DFT results

We ran RPBE//rev-vdW-DF2 on CH3C(O)2CHC(C)O(ads) → CH3C(O)2CHCO(ads) + C(ads) on Rh(100) (remark: not checked against measurements) and found that its ΔE_rxn (species adsorbed separately) is -0.83 eV.
We ran HSE06-D3(BJ)//r²SCAN+rVV10 on the reaction Ga(CH3)2* → GaCH3* + CH3* (decomposition of an adsorbed fragment; the group's CH3 moves to a surface Ga atom that is bonded to its site, and its Ga atom bonds to a surface Ga atom that is bonded to its site) at two bonded surface atoms (Ga-CH3 and P-Ga(CH3)2) on GaP(110) slab, otherwise clean (1.25 nm² cell) (remark: not checked against measurements) and found that its reaction energy is 0.16 eV.
We ran optB88-vdW//rev-vdW-DF2 on the acac-release step SiH3OC(CH3)(CHC(CH3)(O))* ⟶ acac* + SiH3* at the Ru(10-11) surface (acac: acetylacetonate) (remark: not checked against measurements; a lower, chelated state may have been missed) and found that its ΔE_rxn (species adsorbed separately) is -3.21 eV.
When the reaction InMe3 → InMe2* + Me* (dissociative adsorption) on bare Cu2O(111) (1.24 nm² cell) is calculated with rev-vdW-DF2//r²SCAN+rVV10 (remark: not checked against measurements; the reference surface relaxed to a lower form; the surface rearranged as it relaxed), the reaction energy relative to the separated reactants is -1.71 eV.
We ran r²SCAN+rVV10//rev-vdW-DF2 on the reaction Si3H8* + Cl* → SiH3SiH2SiH2* + HCl* on Si-terminated PtSi(011) (axes b < a < c) precovered with 6.3 Cl per nm² (1.58 nm² cell) (remark: not checked against measurements; the layer rearranges into a higher form than its reference, and a lower one may exist) and found that its ΔE_rxn (species adsorbed separately) is 0.15 eV.
We ran r²SCAN on r²SCAN+rVV10 geometries on the reaction Si-O + H2S → Si-SH + H-O of one molecule with one Si-O bond in borophosphosilicate glass (Si28B6P4O75, B:P:Si = 3:2:14) (mean over 3 typical bonds) (remark: the same calculation in r2SCAN+rVV10 missed its lab check on reaction energies; the glass is a bond-switching model) and found that its energy change on reaction, starting from the free gas and the gas-free glass (negative when favoured) is 1.73 eV.
We ran RPBE//r²SCAN+rVV10 on the etch step (*Si)SiCl3 + *Si-Cl → *Si-*Si + SiCl4(g), where the two that stay were already bonded before the step (SiCl4 leaving, with a neighbour's Cl; once the site has reacted with 2 Cl2; Ge in place of one of the site's Si neighbours) on Si(100)-(2×1), with one Cl on each dimer atom (1.18 nm² cell) (remark: r2SCAN+rVV10 missed its lab check on desorption; a ligand bridges two atoms, which the equation doesn't show; includes the strain of a crowded layer; other bonds change too) and found that its ΔEr for forming the separated products is -2.97 eV.
When the splitting of surface-bound C2H2 into 2 surface-bound CH fragments on aluminum-terminated Ni2Al3(10-11) is calculated with optB88-vdW//rev-vdW-DF2 (remark: not checked against measurements), the ΔE_rxn (species adsorbed separately) is -1.43 eV.
We ran HSE06-D3(BJ)//r²SCAN+rVV10 on the reaction SbH* → Sb* + H* (decomposition of an adsorbed fragment; the group's H moves to a surface Ge atom that is bonded to its site) bridging neighbouring atoms of two dimers in one row (Ge and Ge) on Ge-terminated Si(001)-2×1, otherwise clean (2.36 nm² cell) (remark: not checked against measurements; a state with two lone dangling bonds may have a lower, spin-polarized form) and found that its reaction energy is -0.15 eV.
We ran optB88-vdW//rev-vdW-DF2 on CH3OH* → CH2OH* + H* on Ir(111) precovered with 3.9 CO/nm² (1.03 nm² cell) (remark: not checked against measurements) and found that its ΔE_rxn (species adsorbed separately) is 0.03 eV.
When the reaction Al(iPr-amd)(C2H5)* → Al(iPr-amd)* + C2H5* on Al/Cu-terminated θ-CuAl2(101) (iPr-amd: N,N'-diisopropylacetamidinate) is calculated with r²SCAN+rVV10//rev-vdW-DF2 (remark: this method puts whole depositions too far uphill), the ΔE_rxn (species adsorbed separately) is 0.36 eV.
We ran optB88-vdW//rev-vdW-DF2 on the Langmuir–Hinshelwood step H2O* + F* → HF* + OH* on the (321) surface of Mo precovered with 10.8 F per nm² (1.11 nm² cell) (remark: not checked against measurements) and found that its ΔE_rxn (species adsorbed separately) is -0.07 eV.